Simulation summary

DFT (r2SCAN) predicts that MnTiVSe4 (Cm) has a nearest neighbours (Ti–Se) of 2.46 Å, a nearest neighbours (V–Se) of 2.55 Å and a nearest neighbours (Mn–Se) of 2.62 Å.
r²SCAN+rVV10 gives KNaB2Cl8 (R-3) a formation energy of -1.5 eV per atom.
DFT (r2SCAN) predicts that CaAl2Se2S2 (Cccm) has an elastic constant (C11) of 130 GPa, an elastic constant (C12) of 18.7 GPa, an elastic constant (C13) of 24.0 GPa, an elastic constant (C22) of 66.8 GPa, an elastic constant (C23) of 18.3 GPa and an elastic constant (C33) of 65.7 GPa.
r²SCAN+rVV10 predicts that Er2OBr3 (C2/m) (remark: 4f levels left out) has an energy above hull of 13 meV/atom and a density of 6.69 g/cm³.
DFT (r2SCAN) predicts that ScTiCoRu (P4mm) has a reflectance (450 nm) of 52 %, a reflectance (550 nm) of 51 %, a reflectance (633 nm) of 51 % and a reflectance (650 nm) of 50 %.
DFT (r2SCAN) predicts that SrLa2In6 (P6/mmm) has an absorption of a small sphere in water (400 to 700 nm) of 18 μm²/μm³ and an absorption of a small sphere in water (700 to 1350 nm) of 4.8 μm²/μm³.
r²SCAN shifted to the HSE06 gap gives CuMgP2O7 (P-1) a refractive index at 589 nm (nearly perpendicular to the ab plane) of 1.60, a refractive index at 589 nm (at 25° from b) of 1.69 and a refractive index at 589 nm (at 16° from a) of 1.70.
DFT (r2SCAN) gives TaNb8 (I4/mmm) an electrons per atom (filled shells, Ta 5d) of 3.9, a band centre from the Fermi level (filled shells, Ta 5d) of -1.68 eV, an electrons per atom (filled shells, Nb 4d) of 4.2 and a band centre from the Fermi level (filled shells, Nb 4d) of -1.64 eV.
DFT (r2SCAN) gives MnFe3Si8 (P4/mmm) a permittivity at 633 nm (ε1) of 18 and a permittivity at 633 nm (ε2) of 14.
DFT (r2SCAN) gives β-AgVO3 (C2/m) a distance to the next valence band of 0.00 eV.
r²SCAN+rVV10 predicts that C8H11BO4 (P-1) has a distance to the next valence band of 0.01 eV.
r²SCAN+SOC gives C5H18Cl3N5O3RuS (P21) a valence spin splitting of 2 meV and a conduction spin splitting of 2 meV.